Calculated properties

According to r2SCAN+rVV10, cubic KSbTe₂ (space group No. 227) has a volume of 35 Å^3/atom.
At the RPBE level, the (131) surface of RhPt2 (space group Cmcm) shows a DFT-RPBE adsorption energy E_ads of O of 0.86 eV, a DFT-RPBE OH adsorption energy of 0.54 eV and a difference in adsorption energy (O minus OH) calculated with the RPBE functional of 0.32 eV.
According to HSE06, triclinic La₂Ca₃Si₄B₄O₂₀ (space group No. 2) has a magnetic moment of 0.0 μ_B/atom.
At the r2SCAN+rVV10 level, the (011̄2) facet of trigonal Na₂BH₄Cl (space group No. 164) (remark: the crystal distorts in a learned potential) shows a semilocal electron affinity χ = E_vac − E_C of 0.93 eV and a semi-local DFT ionization potential (IP) of 6.88 eV.
At the r2SCAN level, TaCoIr2 (space group P4/mmm) shows a B_0 of 279 GPa.
According to r2SCAN, trigonal Nb₁₂CsC₆O₆ (space group No. 162) has a magnetic moment of 0.0 μ_B/atom.
At the the Bethe-Salpeter equation (on r2SCAN's bands) level, hexagonal WBe₃N₄ (space group No. 186) (gap: G0W0) shows a Bethe-Salpeter binding energy E_b of the first singlet exciton of 0.562 eV, a first bright exciton energy above S_1 of 250 meV, an E(first non-dark singlet) − E(S_1) of 138 meV, a total oscillator strength of the first bright excitonic transition of 0.38 per nm³, an oscillator strength of the first bright exciton along its strongest polarization direction of 0.6 per nm³ and a singlet–triplet energy gap ΔE_ST of 115.9 meV.
At the HSE06 level, orthorhombic GdSrO₂F (space group No. 62) shows a calculated energy band gap of 4.8 eV.
According to r2SCAN+rVV10, Bi16Te23 (space group R3m) has a heat of formation of -0.2 eV/atom.
At the HSE06 level, tetragonal Sr₁₀Sb₂Te₇ (space group No. 119) shows a calculated smallest direct gap of 1.01 eV.
At the RPBE level, the (20-1) surface of WAs2 (space group C2/m) shows a DFT-RPBE NH₃ adsorption energy of -0.15 eV.
According to r2SCAN, triclinic TiFe₂La₂Ca₂KSbO₁₂ (space group No. 2) has a B_0 of 77 GPa.
Experimentally, Ca(OH)2 (P-3m1) has a formation enthalpy of -987 kJ/mol (298 K). At the r2SCAN+rVV10 level, Ca(OH)2 (space group P-3m1) shows a heat of formation of -2.1 eV/atom.
At the r2SCAN level, cubic PaK₂SbO₆ (space group No. 225) shows a volumetric mass density of 6.07 g/cc, a decomposition energy (negative if stable) of -30 meV/atom and a cohesion energy of 5.37 eV/atom.
According to r2SCAN, hexagonal In₃Tm₅ (space group No. 193) has a volumetric mass density of 8.96 g/cc, a decomposition energy (negative if stable) of 15 meV/atom and a DOS at the Fermi level of 1.09 per eV per atom.
According to r2SCAN+rVV10, the (100) surface of CaDy2O4 (space group Fd-3m) (against: CdTe) (remark: 4f levels left out) has a semi-local DFT ionization potential (IP) of 5.33 eV and a semilocal electron affinity χ = E_vac − E_C of 0.70 eV.
According to r2SCANh, triclinic Sn₇HgSr₈O₂₄ (space group No. 2) (spin-unpolarized) has a heat of formation of -2.3 eV/atom.
At the HSE06 level, orthorhombic AlZn₂Mg₅SbTe₇ (space group No. 25) shows a calculated smallest direct gap of 2.51 eV.
According to a fit to the RPA's screening (on r2SCAN's bands), trigonal SiNF (space group No. 164) has a reciprocal screening length of 1.39 Å⁻¹.
According to r2SCAN+U, Reuss's bound at 300 K, cubic Cu₃CaO₄ (space group No. 223) has a r2SCAN+U Reuss bulk modulus B_R at 300 K of 158.6 GPa.
At the r2SCAN level, the (012) facet of monoclinic Al₄CuTi₇ (space group No. 6) shows a specific surface energy of 1.9 J m⁻².
At the r2SCAN+U level, Ni7Ga2O10 (space group P1) shows an elastic shear modulus of 102 GPa and a modulus of elasticity in tension of 260 GPa.
According to r2SCAN, O as a dilute alloying solute in trigonal MgSc₂C (space group No. 156) has a C-site substitutional solution enthalpy of O of -7.85 eV, a heat of solution of oxygen on the carbon sublattice at the solubility limit of -1.01 eV and a change in supercell volume on replacing one carbon atom with oxygen of -11.6 Å^3.
According to r2SCAN, the (21-30) surface of hexagonal antiperovskite Ba3SbN (space group P63/mmc) (remark: perhaps lowered by a distortion) has a specific surface energy of 0.6 J m⁻².
At the vdW-DF3-opt2 level, orthorhombic GeSi (space group No. 62) shows a heat of formation of 0.0 eV/atom.
At the HSE06 level, Sm2Ge2O7 (space group Fd-3m) shows a volume of 12 Å^3/atom.
At the PBEsol level, La47NbAl16 (space group I4/mmm) shows a magnetic moment of 0.0 μ_B/atom.
According to r2SCAN+D4, bayerite Al(OH)3 (space group P21/c) has an elastic shear modulus of 27 GPa and a modulus of elasticity in tension of 70 GPa.
At the HSE06 level, calcite-type GaBO₃ shows a calculated smallest direct gap of 6.24 eV, a volumetric mass density of 4.98 g/cc and a decomposition energy (negative if stable) of -8 meV/atom.
According to r2SCAN, SnTe3 (space group R-3m) has a volume of 32 Å^3/atom.
At the r2SCAN level, BiMgTaO6 (space group P-421m) shows a volume of 12 Å^3/atom.
At the r2SCAN+U level, Ba3HgMn4(SO4)8 (space group P1) shows a volumetric mass density of 3.94 g/cc and a decomposition energy (negative if stable) of 21 meV/atom.